Simulation summary

crystal & symmetry & lab value & method & r2SCAN λ$_{ep}$ at a hole doping of 0.1 h⁺/atom & ω$_{log}$ (r2SCAN, 0.1 holes/atom) [meV] & superconducting critical temperature T$_c$ at a hole doping of 0.1 per atom (anisotropic theory, r2SCAN) [K] & superconducting T$_c$ at 0.1 holes/atom (r2SCAN) [K] \\
\hline
Bi$_4$As$_2$S$_3$ & P-3m1 & - & r2SCAN & 0.98 & 9.9 & 8.0 & 8.0 \\
indium gallium antimonide InGa$_2$Sb$_3$ & Cc & - & r2SCAN & 0.32 & 11.2 & 0.0 & 0.0 \\
B1 InN & - & InN (P63mc): superconducting temperature 3 K & r2SCAN & 0.17 & 31.3 & 0.0 & 0.0 \\
TeSe & P1 & - & r2SCAN & 0.60 & 6.4 & 1.5 & 1.5 \\
In$_2$GeSe & I-42d & - & r2SCAN & 0.88 & 7.9 & 5.0 & 4.8 \\